First-principles data

r²SCAN gives YRuGa2 (Pnma, #62) an average net Bader charge per Y atom of 1.64 e, an average net Bader charge per Ru atom of -1.25 e and an average net Bader charge per Ga atom of -0.20 e. r²SCAN predicts that Ni14IrGa (Amm2, #38) has an average net Bader charge per Ni atom of 0.01 e, an average net Bader charge per Ir atom of -0.71 e and an average net Bader charge per Ga atom of 0.55 e. r²SCAN predicts that Hf3TiPt2N (Immm, #71) has an average net Bader charge per Hf atom of 1.81 e, an average net Bader charge per Ti atom of 1.54 e, an average net Bader charge per Pt atom of -2.53 e and an average net Bader charge per N atom of -1.92 e. r²SCAN gives SrAg4Sn (F-43m) an average net Bader charge per Sr atom of 1.37 e, an average net Bader charge per Ag atom of -0.25 e and an average net Bader charge per Sn atom of -0.36 e.